DFT results

crystal  symmetry  system  method  remark  E_vac − E_CBM [eV]
potassium telluride (KTe)  P6₃/mmc, no. 194  (112̄0) surface, slab thickness = 13.9 Å  DFT (r2SCAN)  -  2.97
indium bismuth sulfide (InBiS)  -  substitutional Te impurity at the S site in a sheet, 1-in-12 replacement  PBEsol+D3(BJ)  -  3.46
InSbSnS  R3m  (11-20) surface, 9.5 Å film  hybrid DFT (HSE06)  -  3.77
copper chromium sulfide (Cu₂CrS₄)  I4̄2m, no. 121  ultrathin sheet, layer count 2  r2SCAN-L  -  5.13
magnesium lutetium titanium oxide (MgLu₂TiO₆)  R3̄, no. 148  (112̄0) surface, slab thickness = 10.9 Å  HISS  -  1.88
ordered Ge₀.₂₅Si₀.₇₅(100) slab  P4̄m2, no. 115  H-passivated thin film, t = 13.6 Å  DFT (PBEsol)  -  3.76
orthorhombic YNiO₃ perovskite(001) slab  -  slab thickness = 10.3 Å  hybrid DFT (HSE06)  doubtful  6.03
magnesium beryllium selenide (MgBe₂Se₃)  Cc, no. 9  (010) surface, slab thickness = 17.3 Å  DFT-LDA  -  3.37
InNbO3  -  neutral In vacancy in a sheet, 30-atom cell  DFT (r2SCAN)  doubtful  4.69
KBiSTe(112̄0) slab  R3m, no. 160  slab thickness = 4.3 Å  SG4  -  2.35
cesium gold selenide (CsAuSe₃)  C2/c, no. 15  (001) surface, slab thickness = 14.1 Å  BLYP  -  2.83
Ba₂MgSO₆(110) slab  Fm3̄m, no. 225  slab thickness = 8.2 Å  DFT (r2SCAN)  -  3.53
YFBr2  -  I substituting for Br in a sheet, 1 in 18  DFT-LDA  -  4.00
HgZn₂SSe₂(100) slab  I4̄m2, no. 119  slab thickness = 6.0 Å  AM05  -  3.76
Pb₃Sn₂S₂Se₃(112̄0) slab  R3m, no. 160  slab thickness = 4.2 Å  DFT (r2SCAN)  -  3.20
Mg2Cd3S5  I-4m2  (100) surface, 4.1 Å film  HSE12s  -  3.34
Ge₂Si(001) slab  P2/m, no. 10  H-passivated thin film, t = 9.7 Å  hybrid DFT (HSE06)  -  3.31
Mg₂BN₂Br  -  thin (010)-oriented layer, thickness: approx. 10 Å  WC  -  2.70
MnSn4Te5  I4  (110) surface, 6.9 Å film  hybrid DFT (HSE06)  not the ground state  3.34
rubidium nickel bromide (RbNiBr₃)  P6₃/mmc, no. 194  (101̄0) surface, slab thickness = 6.3 Å  DFT (r2SCAN)  not the ground state  3.63
calcium zinc germanide (CaZnGe)  P6₃/mmc, no. 194  (112̄0) surface, slab thickness = 8.5 Å  DFT (PBEsol)  -  3.54
sodium aluminum selenide (NaAlSe₂)  C2/m, no. 12  (001) surface, slab thickness = 16.9 Å  DFT (r2SCAN)  -  3.32
lithium tin bismuth telluride (LiSn₃BiTe₅)  -  thin (112̄0)-oriented layer, thickness t ≈ 9 Å (ordered-cell indices)  hybrid DFT (HSE06)  -  3.83
CdSe  -  (10-10) film, about 11 Å thick, with S for the outermost Se  MS2  -  4.40